MACE-MPA-0 (machine-learned potential) gives Sc6ZrTiO2 (space group Cm) a lowest optical phonon at the zone centre (negative if imaginary) of 113.6 cm⁻¹.
hybrid DFT (HSE06) predicts that tetragonal Na2InBO4 (space group I-4, No. 82) has a lowest optical phonon at the zone centre (negative if imaginary) of 128.8 cm⁻¹.
DFT (PBEsol) predicts that orthorhombic Au7Cu intermetallic (space group Fmmm, No. 69) has a lowest optical phonon at the zone centre (negative if imaginary) of 41.77 cm⁻¹.
rev-vdW-DF2 predicts that Al2PN (space group Amm2) has a lowest optical phonon at the zone centre (negative if imaginary) of -227.0 cm⁻¹, an onset of strong absorption (10 per μm) of 2.286 eV, a reflectance at 589 nm of 29.06 %, a refractive index at 589 nm of 3.287, an extinction coefficient at 589 nm of 0.395 and a refractive index at 193 nm of 1.775.